formula  case  functional  result
bare Al(100) surface  recoil ejection of Al from the surface, kick 50° from the outward normal at a random open azimuth to the Al atom, which has 8 Al-Al bonds to the surface and is outermost, 1.27 nm² cell at 0 K, one trajectory after a recoil of 7.923 eV  r2SCAN molecular dynamics  rise of the Al (at 10.91 fs) 0.52 Å; rise of the Al (at 21.13 fs) 1.00 Å; rise of the Al (at 31.61 fs) 1.51 Å; rise of the Al (at 42.28 fs) 2.00 Å; rise of the Al (at 54.71 fs) 2.55 Å; rise of the Al (at 66.2 fs) 3.01 Å
bare α-Al2O3(0001)  recoil ejection of Al from the surface, T = 0 K, cell area A = 1.37 nm², E_recoil = 25.2 eV, outward and ⊥ surface, Al bound to 6 substrate O atoms, height −1.01 Å relative to the topmost atom, single trajectory  r2SCAN molecular dynamics  rise of the Al (at 4.08 fs) 0.54 Å; rise of the Al (at 8.41 fs) 1.08 Å; rise of the Al (at 12.19 fs) 1.52 Å; rise of the Al (at 17 fs) 2.06 Å; rise of the Al (at 21.4 fs) 2.51 Å; rise of the Al (at 27.4 fs) 3.04 Å